When the reaction Ru(EtCp)2 → C14H17Ru* + H* (by C-H scission; Ru(EtCp)2 = bis(ethylcyclopentadienyl)ruthenium) at a full inhibitor layer of trimethylamine (bound by NMe3 → C3H8N* + ½ H2; 3.2 per nm²) on bare Ru(0001) slab (1.57 nm² surface unit cell) is calculated with r2SCAN+rVV10 (remark: an unconfirmed saddle), the Bader charge of the reacting Ru atom at the transition state is 0.07 e, the Bader charge of the reacting C atom at the transition state is -0.15 e and the Bader charge of the reacting H atom at the transition state is -0.04 e.